compound	case	functional	remark	result
the aqueous cleavage of the Si-O bond of Si(OH)3-OSiH3 (a cluster model of SiO2) by HF	no further explicit waters, etchant at 1 mol/L, associative path	LC-ωPBE-D3(BJ)/SMD//B3LYP-D4	this method missed its lab check	ΔG(separated reactants → reactant complex) at 25 °C 8.2 kJ mol⁻¹; relative Gibbs energy of TS1 (Si-F bond forming and H transfer, 25 °C, separated reactants taken as zero) 97.9 kJ mol⁻¹; Gibbs free energy of the intermediate (adduct) relative to the separated reactants at 25 °C 9.3 kJ mol⁻¹; ΔG_TS2 (Si-O breaking + H transfer, T = 25 °C, relative to the free reactants) 93.2 kJ mol⁻¹; Gibbs free energy change from the separated reactants to the product complex at 25 °C -2.4 kJ mol⁻¹
Ge–Si bond cleavage by aqueous HF2⁻ in Ge(OSiH3)3-SiH3 (a cluster model of SiGe beneath its native oxide)	1 M etchant, 3 more waters treated explicitly, associative channel	LC-ωPBE-D3(BJ)/SMD//B3LYP-D4	this method missed its lab check	ΔG(separated reactants → reactant complex) at 25 °C 28.7 kJ mol⁻¹; relative Gibbs free energy of TS1 (Ge-F bond forming and 2 H transfers, 25 °C, separated reactants set to zero) 40.7 kJ mol⁻¹; relative Gibbs energy of intermediate 1 (adduct, 25 °C, separated reactants = 0) 29.5 kJ mol⁻¹; ΔG_TS2 (Ge-F bond forming + H transfer, T = 25 °C, relative to the free reactants) 82.7 kJ mol⁻¹; free energy of intermediate 2 (an adduct) with respect to the isolated reactants at 25 °C 76.9 kJ mol⁻¹; free energy of the third transition state (Ge-Si bond breaking with hydrogen transfer) with respect to the isolated reactants at 25 °C 185.2 kJ mol⁻¹